DFT results

| Compound | System | Theory | Remark | Result |
|---|---|---|---|---|
| bare, unpassivated (-111) surface of the monoclinic polymorph of ZrO2 | Si atom (bonded to 4 F, and to O of the surface) of intact adsorbed SiF4, adsorbed at an areal density of 0.75/nm² | HSE06 ΔSCF on r2SCAN+rVV10 geometries | its lab check passed, but had no case like this; at best metastable, as a reacted form is lower | binding energy E_b of the silicon 2p3/2 level with respect to the vacuum level of the surface without adsorbates (calibrated to one measured line) 108.77 eV |
| Si(100)-(2×1), with one F on each dimer atom | surface Si atom (bonded to F and 2 Si, and to C of the adsorbate; 1.4 Å below the adsorbate-free surface's top heavy atom) beside reacted HCOOH (inserted into a surface Si-Si bond), coverage 0.85 per nm² | PBEsol ΔSCF on r2SCAN+rVV10 geometries | other products may be lower | binding energy E_b of the silicon 2p3/2 level with respect to the vacuum level of the surface without adsorbates (calibrated to one measured line) 106.88 eV; Si 2p3/2 BE shift from the substrate signal 1.25 eV |
| clean (111) surface of Cu2O | Si atom (bonded to 3 C and Cl) of intact adsorbed SiMe3Cl, adsorbed at an areal density of 0.81/nm² | PBEsol ΔSCF on r2SCAN+rVV10 geometries | its lab check passed, but had no case like this; another termination may be more stable; the surface is metastable, as it has a lower form; includes a rearrangement of the slab; at best metastable, as a reacted form is lower; less sure, as electrons probably drifted into a level that the hole pulls down | binding energy E_b of the silicon 2p3/2 level with respect to the vacuum level of the surface without adsorbates (calibrated to one measured line) 106.81 eV |
| bare (0001) β-Si3N4 | Si atom (in F3Si; bonded to 3 F, and to N of the surface) of reacted SiF4 (split into F3Si (on N and Si) and F (on Si)), adsorbed at an areal density of 0.67/nm² | HSE06 ΔSCF on r2SCAN+rVV10 geometries | its lab check passed, but had no case like this; the surface is metastable, as it has a lower form; other products may be lower | binding energy E_b of the silicon 2p3/2 level with respect to the vacuum level of the surface without adsorbates (calibrated to one measured line) 110.45 eV; Si 2p3/2 BE shift from the substrate signal 3.64 eV |
| α-cristobalite SiO2(101) with 4.9 single silanols per nm² | Si atom (in C5H14OSbSiTe; bonded to 3 C and Te) of the adsorbed product of the step O-Sb(OEt)2* + Te(SiMe3)2 → O-Sb(OEt)(Te(SiMe3))* + SiMe3(OEt) (earlier: Sb(OEt)3 binds at O-H and loses OEt as EtOH), coverage 0.61 per nm² | r2SCAN ΔSCF on r2SCAN+rVV10 geometries | its lab check passed, but had no case like this; the product may have lower forms; less sure, as electrons probably drifted into a level that the hole pulls down | binding energy E_b of the silicon 2p3/2 level with respect to the vacuum level of the surface without adsorbates (calibrated to one measured line) 105.98 eV; Si 2p3/2 BE shift from the substrate signal -2.67 eV; relaxation contribution to the Si 2p3/2 chemical shift with respect to the substrate peak -0.93 eV |
| clean Si-Co-Si trilayer-terminated CoSi2(111) | surface Si atom (bonded to 3 Co and 2 Si, and to O of the adsorbate; 0.1 Å below the adsorbate-free surface's top heavy atom; one of 2 alike) beside intact adsorbed RuO4, adsorbed at an areal density of 0.91/nm² | RPBE ΔSCF on r2SCAN+rVV10 geometries | its lab check passed, but had no case like this; partly dissociated, with a bond stretched by over 18%; may be in another magnetic state; at best metastable, as a reacted form is lower; a bond of the surface opens | E_B(Si 2p3/2) (E_F = 0, calibrated to one experimental line) 99.64 eV; Si 2p3/2 BE shift from the substrate signal 0.14 eV |
| Si0.5Ge0.5(100) surface with OH bound to the Si atom and H to the Ge atom of each dimer, on alternating sides of the row | surface Si atom (bonded to O and 2 Si, and to F of the adsorbate; 1.6 Å below the adsorbate-free surface's top heavy atom) beside reacted MoF6 (split into F5Mo (on Ge) and F (on Si)), adsorbed at an areal density of 0.82/nm² | PBEsol ΔSCF on r2SCAN+rVV10 geometries | its lab check passed, but had no case like this; one random arrangement of the alloy; other products may be lower | binding energy E_b of the silicon 2p3/2 level with respect to the vacuum level of the surface without adsorbates (calibrated to one measured line) 105.46 eV; Si 2p3/2 BE shift from the substrate signal 1.70 eV |